O diffusion along the Σ7 (111) twist grain boundary in fcc Cu was studied in DFT (r2SCAN) (remark: this method missed its lab check), where its ΔE_sub of O relative to the most stable O state there equals 0.52 eV and its energy difference between interstitial O and the most stable state of O there equals 0.00 eV.